First-principles data

| formula | symmetry | theory | lowest q = 0 optical phonon frequency ν_opt (minus sign if imaginary) [cm-1] | mean electronic dielectric constant ε_∞ | static refractive index n(0) averaged over directions | birefringence (n_e − n_o) |
|---|---|---|---|---|---|---|
| AgLa2C3O9F | P-6m2 | DFT (PBEsol) | 64.65 | 3.559 | 1.887 | -0.213 |